Computed values

The band of the wag of OH2 bonded to Al (the lower in wavenumber of 2 such; one mode per cell) on AlN(0001) slab with its topmost Al atoms present as 75% Al–OH and 25% Al–H2O (1.0 nm² cell) was studied in DFT (PBEsol) (remark: the slab has an unscreened polarization field), where its harmonic frequency ω equals 1025 cm-1.

Within PBEsol at r2SCAN's lattice, Sn on Hf's site next to interstitial N in monoclinic HfO2 (space group P21/c) (charge +1, C1 symmetry, local vibrational mode: the only one) (remark: its lab check passed, but had no case like this) is found to have a harmonic frequency ω of 880 cm-1.

Within rev-vdW-DF2, the band of the Si-H stretch of SiH bonded to three Si (one mode per cell) at the reacting site after the step Si-H* + HfI4 → Si-HfI3* + HI on H-passivated Si(100)-2×1 surface made up of H–Si–Si–H dimers (1.2 nm² cell) (remark: the product may have lower forms) is found to have a harmonic frequency ω of 2102 cm-1.

Within DFT (PBEsol), the band of the antisymmetric Si-O stretch of O bonded to two Si (one mode per cell) at the reacting site after the step O-H* + Si(nPr)(OMe)3 → O-Si(nPr)(OMe)2* + MeOH on OH-terminated α-cristobalite SiO2(101) with 4.9 single Si-OH groups per nm² (1.6 nm² cell) (remark: such values missed their lab check in r2SCAN+rVV10; the product may have lower forms) is found to have a harmonic frequency ω of 1120 cm-1.

Within r2SCAN+rVV10, the band of the wag of NH2 bonded to Hf and Si (mixed with the Si-N stretch of NH2 bonded to Hf and Si; the lower in wavenumber of 2 such; one mode per cell) at the reacting site after the step N-H* + Hf(OMe)4 → N-Hf(OMe)3* + MeOH on β-Si3N4(0001) with 6.0 NH2/nm² and 6.0 NH/nm² (1.5 nm² cell) (remark: such values missed their lab check in r2SCAN+rVV10; the product may have lower forms) is found to have a harmonic frequency ω of 778 cm-1.

gaseous CrI3⁺ (quintet, rearranged, cation of: chromium triiodide) was studied in ωB97X-D3(BJ), where its harmonic vibrational wavenumber (mode 1 of 6, in increasing order) equals 26 cm-1, its harmonic vibrational wavenumber (mode 2 of 6, in increasing order) equals 48 cm-1, its harmonic vibrational wavenumber (mode 3 of 6, in increasing order) equals 103 cm-1, its harmonic vibrational wavenumber (mode 4 of 6, in increasing order) equals 183 cm-1, its harmonic vibrational wavenumber (mode 5 of 6, in increasing order) equals 244 cm-1 and its harmonic vibrational wavenumber (mode 6 of 6, in increasing order) equals 335 cm-1.

Within DFT (PBEsol), the band of the bend of SiH bonded to three C (2 modes per cell) at the reacting site before the step SiH2(g) + H* → SiH3* (at a surface Si atom at a step's edge; with very narrow terraces) on (000-1)-oriented 4H-SiC with bilayer surface steps and an adlayer of H (2.6 nm² cell) (remark: less sure, as it couples to atoms that were held) is found to have an intensity-weighted centroid of the harmonic frequencies of 764 cm-1.

Within HSE06 at r2SCAN's lattice, C on Al's site next to Hf on Al's site in alpha-Al2O3 (space group R-3c) (charge +2, C3 symmetry, local vibrational mode: the highest of 2, 2-fold degenerate) (remark: its lab check passed, but had no case like this) is found to have a harmonic frequency ω of 1448 cm-1.

Within ωB97X-D3(BJ), gaseous CuCl(N2)⁺ (doublet, cation of: chloro(dinitrogen)copper) is found to have a harmonic vibrational wavenumber (mode 1 of 6, in increasing order) of 17 cm-1, a harmonic vibrational wavenumber (mode 2 of 6, in increasing order) of 225 cm-1, a harmonic vibrational wavenumber (mode 3 of 6, in increasing order) of 229 cm-1, a harmonic vibrational wavenumber (mode 4 of 6, in increasing order) of 274 cm-1, a harmonic vibrational wavenumber (mode 5 of 6, in increasing order) of 376 cm-1 and a harmonic vibrational wavenumber (mode 6 of 6, in increasing order) of 2517 cm-1.

Within r2SCAN+rVV10, the band of the O-H stretch of OH bonded to Si (the higher in wavenumber of 2 such; one mode per cell) on amorphous Si2N2O surface terminated with 1.7 NH2, 3.4 OH and 3.4 NH groups per nm² (1.2 nm² cell) (remark: such values missed their lab check in r2SCAN+rVV10; one small patch, and a learned potential made the glass) is found to have a harmonic frequency ω of 3806 cm-1, a Morse-corrected vibrational frequency of 3620 cm-1 and a ν̃_harm with H replaced by ²H of 2771 cm-1.